1. Au3 Bi4 Gd3 (space group I-43d): r2SCAN+rVV10 electron effective mass 0.23 mₑ
2. Co1 Mg2 Zr1 (space group P4mm): DFT-r2SCAN bare intraband plasma frequency ħω_p 3.62 eV, energy of the lowest-lying plasmon 13.01 eV, total solar absorptance of an opaque surface 43 %, T_vis of a 10 nm film 23 %, absorptive part ε_2 of the interband dielectric function averaged from 800 to 2500 nm 32
3. CaCuZnSn2 (space group I-4m2): DFT-r2SCAN reflectance trough wavelength 690 nm, reflectance at the dip 44 %
4. C17H15ClCuN2O2 (space group P-1): r2SCAN+rVV10 electric field gradient V_zz at Cu -12.7 ×10²¹ V/m², EFG asymmetry parameter η at the Cu site 0.16, abs(C_Q) for Cu 67.8 MHz, highest zero-field quadrupole resonance frequency of the Cu nuclei 34.0 MHz, electric field gradient V_zz at Cl 5.00 ×10²¹ V/m², EFG asymmetry parameter η at the Cl site 0.18
5. Mo3IrB3 (space group Cmcm): DFT-r2SCAN L* 82, CIELAB a* 1, colour coordinate b* 5, C*_ab 6
6. Mo6 S4 Se4 Y1 (space group P1): DFT-r2SCAN V/N 19.8 A^3/atom
7. CaCuAl4 (space group Cmcm): DFT-r2SCAN V/N 17.9 A^3/atom
8. Cr4 Cu1 In1 Te8 (space group F-43m): r2SCAN+rVV10 volume dependence of the magnetic moment, ∂ln m/∂ln V 0.63, inverse volume compressibility 58.8 GPa
9. Ag4 Si2 Y1 (space group Cmmm): DFT-r2SCAN imaginary dielectric function ε_2 (interband only) at 0.5 eV 76, imaginary dielectric function ε_2 (interband only) at 0.75 eV 39, imaginary dielectric function ε_2 (interband only) at 1 eV 31, imaginary dielectric function ε_2 (interband only) at 1.25 eV 20, imaginary dielectric function ε_2 (interband only) at 1.5 eV 14, imaginary dielectric function ε_2 (interband only) at 2 eV 9.9
10. In1 Pd2 Zr1 (space group P6_3/mmc): DFT-r2SCAN In 5p electron count per atom (filled states) 2.3, occupied In 5p band center relative to the Fermi level -2.84 eV
11. Ba1 Sb2 Sn1 (space group I4/mcm): r2SCAN+rVV10 average Bader volume per Ba atom 27.7 Å3, average Bader volume per Sn atom 27.3 Å3, average Bader volume per Sb atom 39.4 Å3
12. AgMnBr5 (space group P1): r2SCAN+U+rVV10 magnetic moment per atom 0.00 μB per atom
13. Ag1 Cl6 Pu1 Rb2 (space group I4/m): r2SCAN+rVV10 shifted to the HSE06 gap direct-transition absorption onset at α = 1 × 10⁴ cm⁻¹ 3.65 eV, calculated absorption threshold measured from the band-gap energy 0.33 eV, direct-transition absorption onset at α = 10 × 10⁴ cm⁻¹ 5.17 eV, direct contribution to the absorption coefficient at 589 nm 0.00 per μm, theoretical maximum power conversion efficiency of a 0.5 μm thick solar cell from direct absorption 0.5 %
14. Re4 Rh1 Ti5 (space group P4/mmm): DFT-r2SCAN first-neighbor distance r(Ti–Re) 2.65 angstrom, first-neighbor distance r(Ti–Rh) 2.71 angstrom
15. Fe1 La2 Mn1 O6 (space group P-1): r2SCAN+U onset of opposite-spin states below the top of the valence band 0.64 eV, CBM offset between the two spin channels 1.05 eV
16. Fe1 Mg1 Sc3 (space group Pmma): DFT-r2SCAN average Bader volume per Sc atom 16.2 Å3, average Bader volume per Mg atom 22.1 Å3, average Bader volume per Fe atom 32.0 Å3
17. Ge4 Li2 O9 (space group Pca2_1): DFT-r2SCAN mean net atomic charge of Li from Bader analysis 0.91 e, mean net atomic charge of Ge from Bader analysis 2.53 e, mean net atomic charge of O from Bader analysis -1.33 e
18. Zr2CoRu (space group Fm-3m): DFT-r2SCAN density of states at the Fermi level 0.41 per eV per atom
19. In2 Sn2 Te5 (space group C2/m): r2SCAN+rVV10 modulus of rigidity (G) 10.8 GPa, tensile modulus 28.2 GPa, Poisson's ratio ν 0.31, crystal density 5.68 g/cm³, inverse volume compressibility 20.3 GPa, universal anisotropy index A^U 1.7
20. La1 Sc1 Se2 (space group R3m): DFT-r2SCAN first-neighbor distance r(Sc–Se) 2.70 angstrom, first-neighbor distance r(La–Se) 3.02 angstrom
21. As2 Cu1 Mn1 Sr1 (space group I-4m2): DFT-r2SCAN magnetic moment per atom 0.80 μB per atom
22. Al3 Ge9 Y8 (space group C2/m): DFT-r2SCAN Ge 4p electron count per atom (filled states) 2.9, occupied Ge 4p band center relative to the Fermi level -2.77 eV
23. Mo6 S8 Sb1 (space group R-3): DFT-r2SCAN absorptive part ε_2 of the interband dielectric function averaged from 800 to 2500 nm 21
24. Al2 Cl8 In1 K1 (space group R-3): r2SCAN+rVV10 average Bader volume per K atom 23.0 Å3, average Bader volume per In atom 32.7 Å3, average Bader volume per Al atom 4.5 Å3, average Bader volume per Cl atom 34.0 Å3